Simulation summary

h-boron nitride (No. 194), vacancy-vacancy pair (Vac_{B}–Vac_{N}), at the measured lattice, charge 0, atom: B with 3 N at 1.45 to 1.54 Å, 2.1 Å from the defect / PBEsol ΔSCF on r2SCAN geometries (remark: such values missed their lab check, which had only other elements) / B 1s XPS chemical shift relative to the defect-free host 0.84 eV